Calculated properties

Crystal  System  Method  Electron work function [eV]  observed
niobium nitride  (11-20)-cut slab, t ≈ 9 Å, outermost Nb atoms replaced with Ta  DFT (PBEsol)  4.54  -
trigonal tellurium  (10-11) slab, 12.8 Å slab  DFT (PBE)  4.54  Te (P3121): work function 4.72 eV